Simulation summary

gaseous Sn(dmap), name: (1-dimethylamino-2-propoxo)tin
functional: ωB97M-V//ωB97X-D3(BJ)
remark: not checked against measurements
first adiabatic ionization energy: 5.36 eV

gaseous SiHCl2, name: dichlorosilyl radical
functional: PBE0-D3(BJ)//ωB97X-D3(BJ)
first adiabatic ionization energy: 7.90 eV